DFT results

compound & space group & theory & net spin moment [μB per atom] \\
\hline
CsTl3Br4 & Pm-3m, No. 221 & r²SCAN+rVV10 & 0.00 \\